Calculated properties

We ran DD-r2SCAN on an As atom occupying an O lattice site in α-quartz SiO2 (space group P3_221) (total magnetic moment 0 μB for q = +3 and 1 μB for q = +2) (remark: it has rearranged away from the named sites; a lower electronic state was found; an unsure charge correction; one vibration describes it poorly; a lower state was found; such barriers missed their lab check, and real ones can be far lower) and found that its ΔEb for hole capture, q = +2 (classical, from potential energy curves along the configuration coordinate) is 0.22 eV and its Eb (Marcus), hole capture, q = +2 is 0.04 eV.
When Mg on Ga's site in beta-Ga2O3 (space group C2/m) (on the Ga site with 6 O neighbours at a mean 2.00 Å, net spin 2 μB at charge +1 and 1 μB at charge 0, in a metastable form at charge 0) is calculated with HISS (remark: the carrier changes its orbital on the way; the host also self-traps holes; such barriers missed their lab check, and real ones can be far lower), the ΔEb for hole capture, q = 0 (classical, from potential energy curves along the configuration coordinate) is 0.02 eV and the Eb (Marcus), hole capture, q = 0 is 0.01 eV.
We ran DD-r2SCAN on N on Ga's site in wurtzite GaN (space group P63mc) (net spin 0 μB at charge 0 and 1 μB at charge -1, in a metastable form at charge 0) (remark: such barriers missed their lab check, and real ones can be far lower) and found that its classical thermal barrier for electron capture from the 1D configuration-coordinate model, starting charge state 0 is 0.28 eV, its Marcus activation energy for electron capture by the defect in charge state 0 is 0.08 eV and its Eb (Marcus), hole capture, q = -1 is 0.70 eV.
When H at an interstitial site paired with substitutional Sn in Si (total magnetic moment 1 μB for q = 0 and 0 μB for q = -1) is calculated with HSE06 hybrid DFT (remark: one charge is never the lowest (negative U); from an extrapolated curve; such barriers missed their lab check, and real ones can be far lower), the classical thermal barrier for electron capture from the 1D configuration-coordinate model, starting charge state 0 is 0.43 eV and the ΔEb for hole capture, q = -1 (classical, from potential energy curves along the configuration coordinate) is 1.37 eV.
We ran r2SCAN meta-GGA on interstitial H next to interstitial H in monoclinic HfO2 (space group P21/c) (net spin 1 μB at charge +1 and 0 μB at charge 0, in a metastable form at charge +1) (remark: one charge is never the lowest (negative U); one vibration describes it poorly; such barriers missed their lab check, and real ones can be far lower) and found that its classical thermal barrier for electron capture from the 1D configuration-coordinate model, starting charge state +1 is 0.04 eV.
We ran HISS on H at an interstitial site in zincblende Si0.5Ge0.5 (atomically ordered alloy, net magnetization 1 μB/cell (q = 0), 0 μB/cell (q = -1)) (remark: one charge is never the lowest (negative U); from an extrapolated curve; such barriers missed their lab check, and real ones can be far lower) and found that its classical thermal barrier for electron capture from the 1D configuration-coordinate model, starting charge state 0 is 0.33 eV.
We ran HISS on an As atom occupying a Si lattice site in beta-Si3N4 (space group P6_3/m) (net spin moment: 1 μB for charge 0, 0 μB for charge -1, metastable defect configuration for charge 0) (remark: it has rearranged away from the named sites; one charge is never the lowest (negative U); from an extrapolated curve; such barriers missed their lab check, and real ones can be far lower) and found that its ΔEb for hole capture, q = -1 (classical, from potential energy curves along the configuration coordinate) is 0.48 eV.
When F at an interstitial site in monoclinic ZrO2 (net spin moment: 1 μB for charge 0, 0 μB for charge -1, metastable defect configuration for charge 0) is calculated with HSE06 hybrid DFT (remark: the host also self-traps holes; from an extrapolated curve; such barriers missed their lab check, and real ones can be far lower), the ΔEb for hole capture, q = -1 (classical, from potential energy curves along the configuration coordinate) is 0.01 eV and the Eb (Marcus), hole capture, q = -1 is 0.01 eV.
We ran HISS on substitutional Mn in Ge (total magnetic moment 3 μB for q = 0 and 4 μB for q = -1) (remark: may be a broken-symmetry spin state; from an extrapolated curve; such barriers missed their lab check, and real ones can be far lower) and found that its classical thermal barrier for electron capture from the 1D configuration-coordinate model, starting charge state 0 is 1.96 eV and its ΔEb for hole capture, q = -1 (classical, from potential energy curves along the configuration coordinate) is 0.23 eV.
When an O self-interstitial in sapphire (Al2O3) (total magnetic moment 0 μB for q = 0 and 1 μB for q = -1) is calculated with DD-r2SCAN (remark: a lower electronic state was found; one charge is never the lowest (negative U); such barriers missed their lab check, and real ones can be far lower), the ΔEb for hole capture, q = -1 (classical, from potential energy curves along the configuration coordinate) is 0.92 eV.
We ran HSE06 hybrid DFT on P on O's site in InGaZnO4 (space group P2/m) (with its cations ordered, on the O site with 3 In + 1 Zn neighbours at a mean 2.12 Å, net spin 0 μB at charge +7 and 1 μB at charge +6, in a metastable form at charge +7) (remark: it has rearranged away from the named sites; one charge is never the lowest (negative U); an unsure charge correction; one vibration describes it poorly; from an extrapolated curve; such barriers missed their lab check, and real ones can be far lower) and found that its classical thermal barrier for electron capture from the 1D configuration-coordinate model, starting charge state +7 is 0.17 eV, its Marcus activation energy for electron capture by the defect in charge state +7 is 0.14 eV and its Eb (Marcus), hole capture, q = +6 is 0.13 eV.
When a Se atom occupying a C lattice site in 4H-SiC (at the h site of C, total magnetic moment 0 μ_B for q = +2 and 1 μ_B for q = +1) is calculated with HSE06 hybrid DFT (remark: such barriers missed their lab check, and real ones can be far lower), the ΔEb for hole capture, q = +1 (classical, from potential energy curves along the configuration coordinate) is 1.48 eV.
When a Mn atom occupying a Hf lattice site in ordered Hf0.5Zr0.5O2 (space group Pc) (total magnetic moment 4 μB for q = -1 and 5 μB for q = -2) is calculated with r2SCAN meta-GGA (remark: from an extrapolated curve; such barriers missed their lab check, and real ones can be far lower), the classical thermal barrier for electron capture from the 1D configuration-coordinate model, starting charge state -1 is 0.14 eV.
We ran HSE06 hybrid DFT on N on the Al site in AlN (net spin moment: 0 μB for charge 0, 1 μB for charge -1, metastable defect configuration for charge -1) (remark: a lower electronic state was found; such barriers missed their lab check, and real ones can be far lower) and found that its classical thermal barrier for electron capture from the 1D configuration-coordinate model, starting charge state 0 is 0.01 eV and its Marcus activation energy for electron capture by the defect in charge state 0 is 0.06 eV.
When a Cr atom occupying an In lattice site in bixbyite In2O3 (indium site having 6 oxygen neighbours, mean distance 2.19 Å, excess of spin-up over spin-down worth 2 μB at charge +1 and 3 μB at charge 0, charge 0 relaxed to a metastable form) is calculated with HSE06 hybrid DFT (remark: such barriers missed their lab check, and real ones can be far lower), the classical thermal barrier for electron capture from the 1D configuration-coordinate model, starting charge state +1 is 0.00 eV and the Marcus activation energy for electron capture by the defect in charge state +1 is 0.00 eV.
We ran DD-r2SCAN on a Pt atom occupying a Ga lattice site in GaAs (total magnetic moment 2 μB for q = +1 and 3 μB for q = 0) (remark: the spin is unsure; such barriers missed their lab check, and real ones can be far lower) and found that its classical thermal barrier for electron capture from the 1D configuration-coordinate model, starting charge state +1 is 2.20 eV and its Eb (Marcus), hole capture, q = 0 is 0.07 eV.
When Mn on La's site in hexagonal La2O3 (space group P-3m1) (net spin 2 μB at charge +4 and 1 μB at charge +3) is calculated with DD-r2SCAN (remark: the spin is unsure; may be a broken-symmetry spin state; the host also self-traps holes; such barriers missed their lab check, and real ones can be far lower), the ΔEb for hole capture, q = +3 (classical, from potential energy curves along the configuration coordinate) is 0.01 eV and the Eb (Marcus), hole capture, q = +3 is 0.01 eV.